Q: What does r2SCAN meta-GGA give for La3Cu2In3 in P-62m?
A: The d$_{NN}$(Cu–In) is 3.01 Å and the d$_{NN}$(La–Cu) is 3.10 Å.

Task: estimate the r2SCAN meta-GGA result for intermetallic Ca$_{2}$Pd$_{7}$Al$_{12}$ in No. 174.
Answer: d$_{NN}$(Pd–Al) 2.50 Å, d$_{NN}$(Ca–Al) 3.19 Å and d$_{NN}$(Ca–Pd) 3.21 Å

Task: estimate the r2SCAN+rVV10 result for Y$_{4}$GaSbTe$_{2}$ in No. 10.
Answer: d$_{NN}$(Y–Ga) 2.90 Å, d$_{NN}$(Y–Sb) 3.02 Å and d$_{NN}$(Y–Te) 3.10 Å

Q: What does r2SCAN+rVV10 give for calcium tin selenide (CaSn$_{2}$Se$_{3}$) in No. 164?
A: The d$_{NN}$(Ca–Se) is 2.96 Å and the d$_{NN}$(Sn–Se) is 3.00 Å.